Computed values

- carbon diselenide (P4₂/mnm), P = 3 GPa: HSE06+D3 calculated E_g (direct) 2.413 eV
- Mg₂CdPbSeTe₃ (Pm): rSCAN calculated E_g (direct) 1.944 eV
- SrIn₂SnO₆ (R-3): LAK calculated E_g (direct) 3.052 eV
- IrBiSe (P2₁3), -1.6% uniaxial strain parallel to [111]: DFT-HSE06 calculated E_g (direct) 1.621 eV, energy difference ΔE with respect to the unstrained lattice 3.189 meV per atom, uniaxial tensile stress (negative in compression) -2.968 GPa